Simulation summary

| formula | space group | system | functional | remark | electron effective mass [m_0] |
|---|---|---|---|---|---|
| orthorhombic tin monoselenide | Pnma | uniaxial strain ε = +1.5% along [010] | rev-vdW-DF2 | - | 0.15 |
| CuPbOF | P4/nmm | - | GGA-PBE | - | 0.46 |
| LiZnPO4 (lithium zinc phosphate) | I-4 | uniaxial strain ε = -2% along [001] | GGA-PBE | - | 0.54 |
| ordered MoSe0.25Te1.75 | Pm | +1.5% biaxial strain parallel to (001) | GLLB-SC | - | 0.85 |
| BiSb3Se4Te2 | Pm | - | PBE+D3(BJ) | doubtful: the gap is so narrow that the bands may be inverted | 0.12 |
| SrSi6N8 | Imm2 | uniaxial strain ε = -1.5% along [001] | GGA-PBEsol | - | 1.79 |
| Sn3S4Se2 | P3m1 | - | PBE+D3(BJ) | - | 0.34 |
| AlInSc2N4 | Pmmm | under 10 GPa | GGA-PBEsol | - | 0.26 |